- ScInGa₂O₆ [R3, No. 146]: r2SCAN density 6.032 g/cm³, mean distance to the nearest neighbour 1.973 Å, lattice constant a 5.224 Å, lattice constant c 13.81 Å, mean distance from the Ga site to its 6 nearest neighbours 2.023 Å
- tungsten(VI) sulfide [P4̄2₁m, No. 113]: PBE+D3(BJ) density 3.870 g/cm³, mean distance to the nearest neighbour 2.175 Å, lattice constant a 11.33 Å, lattice constant c 3.744 Å, shortest distance from W to another atom 2.130 Å
- vacancy-ordered double perovskite caesium hafnium chloride, ε_biax = +3% in the (110) plane: PBEsol density 3.791 g/cm³, mean distance to the nearest neighbour 2.699 Å, shortest distance from Hf to its first shell of neighbours 2.439 Å, longest distance from Hf to its first shell of neighbours 2.446 Å, strain normal to the (110) plane -1.644 % [measured: unstrained Cs2HfCl6 (Fm-3m): density 3.9 g/cm³ (single crystal)]
- elemental silicon: PBE density 2.281 g/cm³, mean distance to the nearest neighbour 2.368 Å, lattice constant a 5.469 Å, mean distance from the Si site to its 4 nearest neighbours 2.368 Å [measured: density 2.33 g/cm³ (cubic, 298 K), a = 5.43 Å (diamond, 300 K)]
- carborundum [I4̄m2, No. 119]: PBEsol density 3.162 g/cm³, mean distance to the nearest neighbour 1.811 Å, lattice constant a 2.952 Å, lattice constant c 24.16 Å, mean distance from the Si site to its first shell of neighbours 1.857 Å [measured: SiC (phase not stated): density 3.2 g/cm³ (fiber)]
- ScInO3 [R-3]: PBEsol density 5.666 g/cm³, mean distance to the nearest neighbour 2.075 Å
- platinum monogermanide [R3̄m, No. 166]: PBE density 9.907 g/cm³, mean distance to the nearest neighbour 2.391 Å, lattice constant a 4.358 Å, lattice constant c 16.37 Å, mean distance from the Pt site to its 4 nearest neighbours 2.485 Å
- ditantalum pentoxide [Pbam, No. 55]: PBEsol density 6.019 g/cm³, mean distance to the nearest neighbour 1.864 Å, lattice constant a 5.709 Å, lattice constant b 11.95 Å, lattice constant c 3.574 Å, shortest distance from Ta to another atom 1.821 Å [measured: Ta2O5 (rhombic): density 8.2 g/cm³]